PBE0-D3(BJ)/SMD//B3LYP-D4 predicts that the aqueous cleavage of the Si-Si bond of SiH2F-SiH3 (a cluster model of silicon) by water (3 further explicit waters, in pure water, associative path) (remark: this method missed its lab check; the vibrations don't confirm a saddle) has a Gibbs free energy of TS2 (Si–Si bond cleavage) relative to the separated reactants at 25 °C of 89.1 kJ/mol.
PBE0-D3(BJ)/SMD//B3LYP-D4 gives the aqueous oxidation of the Si-Si bond of SiHF-Si on an edge of a ten-atom cage cut from silicon and capped with H, as on a (100) face (a cluster model of silicon) by peracetic acid (multistep oxidation in 1 M etchant with 3 extra explicit solvent waters) (remark: this method missed its lab check; a structure keeps a stray imaginary mode) a ΔG(TS2) vs. separated reactants (Si–O forming, Si–Si and O–O breaking, 2 H transfers, 25 °C) of 60.5 kJ/mol.
PBE0-D3(BJ)/SMD//B3LYP-D4 gives the cleavage of the Si–Ge bond by HF in water for the Si(GeH3)(OH)2-GeH3 cluster model of SiGe (3 added explicit waters, c(etchant) = 1 mol/L, along the associative path) (remark: this method missed its lab check; the vibrations don't confirm a saddle) a ΔG‡(TS2) with respect to the separated reactants for Si–Ge bond scission at 25 °C of 55.0 kJ/mol.
LC-ωPBE-D3(BJ)/SMD//B3LYP-D4 predicts that HF-mediated Si–N bond breaking with H3O⁺ participation in the Si(NH2)3-N(SiH3)2 cluster model of SiN_x in aqueous media (associative route in 1 M pre-associated etchant with 3 extra explicit solvent waters) (remark: this method missed its lab check; in ωB97M-V/SMD it lies below a neighboring minimum, so is no barrier from that side) has a ΔG‡ of TS2 (2 H transfers) measured from the separated reactants at 25 °C of -49.6 kJ/mol and a ΔG(TS3, H transfer) vs. separated reactants at 25 °C of -94.2 kJ/mol.
ωB97M-V/C-PCM//B3LYP-D4 gives the cleavage of the Si–O bond by HF in water for the Si(OSiH3)(OH)2-OSiH3 cluster model of SiO2 (4 added explicit waters, c(etchant) = 1 mol/L, along the associative path) (remark: this method missed its lab check; in ωB97M-V/SMD it lies below a neighboring minimum, so is no barrier from that side) a free energy of the hydrogen-transfer transition state TS2 with respect to the isolated reactants at 25 °C of 50.2 kJ/mol and a Gibbs energy ΔG of the Si–O bond-breaking transition state TS3 at 25 °C referenced to infinitely separated reactants of 48.8 kJ/mol.
ωB97M-V/SMD//B3LYP-D4 gives HF2⁻ attack on a Ge(SiH3)(OH)2-SiH3 cluster representing SiGe with Ge–Si bond rupture in aqueous medium (1 further explicit water, etchant at 1 mol/L, associative path) (remark: this method missed its lab check; no saddle was found, so a constrained structure stands in for it; with so few waters the separated reactants lie too high, so the etchant seems too reactive) a ΔG‡(TS2) with respect to the separated reactants for Ge–Si bond scission at 25 °C of 129.8 kJ/mol.
ωB97M-V/C-PCM//B3LYP-D4 gives the cleavage of the Si–Cl bond in SiH(SiH3)2–Cl (a cluster model of halogen-etched silicon) by HF in aqueous solution (3 added explicit waters, c(etchant) = 1 mol/L, along the associative path) (remark: this method missed its lab check; in ωB97M-V/SMD it lies below a neighboring minimum, so is no barrier from that side) a Gibbs energy of the Si–Cl cleavage/H-transfer transition state TS2 at 25 °C relative to the reactants at infinite separation of 7.4 kJ/mol.
LC-ωPBE-D3(BJ)/SMD//B3LYP-D4 gives aqueous-phase Nb–N bond scission by F⁻ in the model cluster NbO(OH)2-NHNbO(OH)2 for the oxidised surface of niobium nitride (3 added explicit waters, c(etchant) = 1 mol/L, via initial addition of the new group to the metal) (remark: this method missed its lab check; the vibrations don't confirm a saddle; includes the metal's uptake of water; the metal may hold too few waters; forms with a further bridge, which can be much lower, were left out) a ΔG‡(TS2) with respect to the separated reactants for Nb–N bond scission at 25 °C of -41.3 kJ/mol.
PBE0-D3(BJ)/SMD//B3LYP-D4 gives the aqueous cleavage of the Si-F bond of Si(OH)F2-F by water (3 further explicit waters, in pure water, associative path) (remark: this method missed its lab check; in ωB97M-V/SMD it lies below a neighboring minimum, so is no barrier from that side) a free energy of the hydrogen-transfer transition state TS2 with respect to the isolated reactants at 25 °C of 3.5 kJ/mol.
ωB97M-V/C-PCM//B3LYP-D4 predicts that Si-O scission by HF with H3PO4 (aqueous, SiO2 modeled as the cluster Si(OSiH3)2F-OSiH3) (associative route in 1 M pre-associated etchant with 3 extra explicit solvent waters) (remark: this method missed its lab check; in ωB97M-V/SMD it lies below a neighboring minimum, so is no barrier from that side) has a free energy of the hydrogen-transfer transition state TS2 with respect to the isolated reactants at 25 °C of 58.9 kJ/mol.
r2SCAN-D4/SMD//B3LYP-D4 gives In–P bond oxidation in In(OH)2(H2O)-PH2 (InP cluster model) by aqueous H2O2 (multistep oxidation in 1 M etchant with 3 extra explicit solvent waters) (remark: this method missed its lab check; in ωB97M-V/SMD it lies below a neighboring minimum, so is no barrier from that side; includes the metal's uptake of water; the metal may hold too few waters) a ΔG‡ of TS2 (2 H transfers) measured from the separated reactants at 25 °C of -308.5 kJ/mol.
ωB97M-V/C-PCM//B3LYP-D4 predicts that the rupture of the Si–N bond of Si(NHSiH3)3-NH2 (a model cluster for silicon nitride) by a water molecule with the aid of the F⁻ anion in aqueous solution (3 added explicit waters, c(etchant) = 1 mol/L, along the associative path) (remark: this method missed its lab check; in ωB97M-V/SMD it lies below a neighboring minimum, so is no barrier from that side) has a ΔG‡(TS2) with respect to the separated reactants for Si–N bond scission at 25 °C of 12.8 kJ/mol.